Compound & Space group & Case & Theory & Cell volume per atom [Å^3/atom] \\
\hline
Mg2Co2Ga3 & C2/m & -1% biaxial strain in the (001) plane & DFT-r2SCAN & 15.0 \\
Ti4B2SnPb & P2/m & - & MACE-MPA-0 (machine-learned potential) & 16.4 \\
ZrMnO4 & P21/c & at 3 GPa & PET-OMat-S (machine-learned potential) & 11.2 \\
tetragonal K2NaLaF6 & I4/m & (001) in-plane biaxial strain of +0.75% & DFT-r2SCAN & 17.7 \\